Simulation summary

| Compound | Space group | Case | Functional | Remark | DMFT plasma frequency from the optical conductivity below 0.5 eV [eV] |
|---|---|---|---|---|---|
| Ni11GaGe6O24 | P-3m1 | u: 6.0, double counting: following, bands: r2scan, kelvin: 600, wavelength: 5000 | r²SCAN+DMFT at 600 K with U = 6 eV and no U on the anions, paramagnetic, from the conductivity under 0.5 eV | - | 1.57 |
| CsCo2As2 | I4/mmm | double counting: fixed, bands: pbesol, kelvin: 600, wavelength: 5000 | PBEsol+DMFT at 600 K with no U on the anions and a fixed double counting, paramagnetic, from the conductivity under 0.5 eV | - | 3.03 |
| TiTaO4 | Pmn21 | double counting: following, bands: r2scan, kelvin: 600, wavelength: 5000 | r²SCAN+DMFT at 600 K with no U on the anions, paramagnetic, from the conductivity under 0.5 eV | - | 2.70 |
| CoFe2S4 | Imma | double counting: fixed, bands: r2scan, kelvin: 600, wavelength: 5000 | r²SCAN+DMFT at 600 K with no U on the anions and a fixed double counting, paramagnetic, from the conductivity under 0.5 eV | - | 3.23 |
| MnFeSi2 | Fm-3m | - | r²SCAN+DMFT at 600 K with a fixed double counting, paramagnetic, from the conductivity under 0.5 eV | - | 5.01 |
| Er3Co2Ge4 | C2/m | - | r²SCAN+DMFT at 600 K with a fixed double counting, paramagnetic, from the conductivity under 0.5 eV | - | 3.47 |
| Co2FeGa | Fm-3m | - | r²SCAN+DMFT at 600 K with a fixed double counting, paramagnetic, from the conductivity under 0.5 eV | - | 3.37 |
| TaV3O6 | R3 | double counting: fixed, bands: r2scan, kelvin: 600, wavelength: 633 | r²SCAN+DMFT at 600 K with no U on the anions and a fixed double counting, paramagnetic, from the conductivity under 0.5 eV | as a metal, which may be false | 1.27 |